1. HgMoO4 (C2/c): r2SCAN meta-GGA highest principal lattice thermal conductivity (LTC) at 300 K from an r2SCAN phonon BTE calculation 4.82 W/mK
2. rhombohedral lanthanum gallate: r2SCAN meta-GGA highest principal lattice thermal conductivity (LTC) at 300 K from an r2SCAN phonon BTE calculation 4.09 W/mK
3. Ac₂S₃ (actinium sulfide) (R3̄c): r2SCAN meta-GGA highest principal lattice thermal conductivity (LTC) at 300 K from an r2SCAN phonon BTE calculation 3.56 W/mK
4. AsPSiZn (Cc), temperature: 300: r2SCAN meta-GGA highest principal lattice thermal conductivity (LTC) at 300 K from an r2SCAN phonon BTE calculation 24.89 W/mK, κL (avg., isotopically pure, 300 K, r2SCAN-BTE) 23.13 W/mK, 4-phonon to total scattering rate ratio for heat-carrying modes (phonon BTE, r2SCAN, 300 K) 6.2 %, Λ50 at 300 K (phonon BTE, r2SCAN) 383.1 nm, κph,a (300 K, r2SCAN BTE) 21.86 W/mK, BTE-calculated b-direction phonon thermal conductivity κph at 300 K in r2SCAN 20.77 W/mK